Simulation summary

| Formula | Symmetry | Case | Theory | Remark | Result |
|---|---|---|---|---|---|
| ScF3(100) at its sixfold site | - | reaction Sc(CH3)* + 2 F* → Sc vacancy + ScF2(CH3)(g) at a top Sc atom (originally bonded to 6 F), 1.62 nm² cell | rev-vdW-DF2//r2SCAN+rVV10 | not checked against measurements; includes a rearrangement of the surface; the vacancy's form may be peculiar to r2SCAN+rVV10 | desorption energy of the etch product 4.32 eV |
| surface reaction Al(CH3CH(CH2)CH3)2Cl(ads) → Al(CH3CH(CH2)CH3)2(ads) + Cl(ads) on NiAl(110) with mixed Al/Ni termination | - | - | harmonic transition-state theory on rev-vdW-DF2 | this method missed its lab check on barriers; the saddle has no imaginary mode on a rigid slab | log10 of the forward rate constant in s⁻¹ (200 °C) 9.9; log10 of the forward rate constant in s⁻¹ (300 °C) 10.4; log10 of the forward rate constant in s⁻¹ (400 °C) 10.8; log10 of the backward rate constant in s⁻¹ (300 °C, per site at unit coverages) 11.2; log10 of the reaction probability per collision from the gas (300 °C) 0.0 |
| beta-Ga2O3 | C2/m, No. 12 | substitutional C impurity at the O site next to a substitutional C impurity at the O site, O site (3 × Ga, 1.84–1.94 Å), q = +2 | r2SCAN | leaves out electrons in basins with no nucleus | Bader charge of Ga (one atom 2.1 Å from the defect's centre) 1.81 e; Bader charge of Ga (one atom 2.5 Å from the defect's centre) 1.82 e; Bader charge of O (one atom 2.7 Å from the defect's centre) -1.28 e; Bader charge of Ga (mean over 2 atoms 2.7 Å from the defect's centre) 1.95 e; Bader charge of O (mean over 2 atoms 2.8 Å from the defect's centre) -1.29 e; Bader charge of O (one atom 3.3 Å from the defect's centre) -1.30 e |
| single O2 molecule in an interstitial position in amorphous 1:2 Ga-Zn oxide | - | void-adjacent site where it sits as triplet O2 in charge state 0, neither O bonded to a metal | HSE06 (relaxed in HSE06) | a learned potential made the glass; not checked against measurements, and a related check on crystals missed; one site in one model | effective correlation energy U -0.13 eV |
| gas-phase dissociation WCpH2 → WCpH + H | - | - | PBE0-D3(BJ)//ωB97X-D3(BJ) | not checked against measurements; a ground state's spin is unsure | bond dissociation energy at 0 K 2.94 eV |
| adlayer of RuCp on Ru/Si-terminated CsCl-type RuSi(110) | - | surface cell area 0.97 nm² | r2SCAN+rVV10//rev-vdW-DF2 | not checked against measurements; may be too high, as it was run without spin | mean formation energy per adsorbate (1.0 per nm², against Ru(s), CH4(g) and H2(g)) 5.89 eV; mean formation energy per adsorbate (3.1 per nm², against Ru(s), CH4(g) and H2(g)) 6.01 eV; mean formation energy per adsorbate (4.1 per nm², against Ru(s), CH4(g) and H2(g)) 6.24 eV |
| a-InGaZnO4 functionalized with OH at 6.9 groups/nm² | - | Cl atom (in Cl3Hf; bonded to Hf, and to Ga of the surface) of the adsorbed product of the step O-H* + HfCl4 → O-HfCl3* + HCl, coverage 0.86 × 10¹⁴ cm⁻² | HSE06 ΔSCF on r2SCAN+rVV10 geometries | not checked against measurements; one small patch, and a learned potential made the glass; the surface is metastable, as it has a lower form; the product may have lower forms | core-level Cl 2p3/2 binding-energy shift (relative to Cl bonded to Hf in gaseous HfCl4) -2.11 eV |
| Si(100)-(2×1) surface made up of H–Si–Si–NH2 dimers with all NH2 groups on one side of the row | - | band of the umbrella of CH3 bonded to Si (3 modes per cell) at the reacting site after the step N-H* + SiMe3(NMe2) → N-SiMe3* + HNMe2, cell area 1.2 nm² | r2SCAN+rVV10 | not checked against measurements; this method's intensities are noisy on Si and Ge, and weak ones by twofold or more; the product may have lower forms | infrared intensity (per cell, field normal to the surface) 25 km/mol |
| TiN (100), bare | - | pentanenitrile adsorbed, 1.16 nm² supercell | optB88-vdW//r2SCAN+rVV10 | not checked against measurements | molecular adsorption energy (negative if bound) -1.05 eV |
| atomic O adsorbed on Si-terminated C54-TiSi2(111) precovered with 13.2 Si per nm² | - | 1.36 nm² cell | optB88-vdW//rev-vdW-DF2 | the same calculation in rev-vdW-DF2 missed its lab check on clean surfaces; the search may have missed a lower arrangement of the layer | formation energy (against H2O(g) and H2(g)) -1.09 eV; change in adsorption energy from the clean surface (positive if weaker) 0.12 eV |
| bimolecular gas-phase addition step NH3 + MoO2I2 → MoO(NH2)(OH)I2 | - | - | r2SCAN-D4//ωB97X-D3(BJ) | not checked against measurements | activation enthalpy at 298 K (from separated reactants, singlet path) 83.4 kJ/mol |
| amorphous HfO2 with 6.7 OH per 100 Å² of surface | - | tetrakis(dimethylamido)hafnium adsorbed on a full inhibitor layer of hexamethyldisilazane (bound by SiMe3(NHSiMe3) + H* → SiC3H9* + SiC3H11N; 2.5 per nm²), 1.19 nm² supercell | transition-state theory on optB88-vdW//r2SCAN+rVV10 | not checked against measurements; one patch of a glass that a learned potential made; with estimated vibrations | Arrhenius activation energy of molecular desorption (250 °C) 0.96 eV; log10 of the rate constant of molecular desorption in s⁻¹ (150 °C) 7.6; log10 of the rate constant of molecular desorption in s⁻¹ (250 °C) 9.8; log10 of the rate constant of molecular desorption in s⁻¹ (350 °C) 11.3 |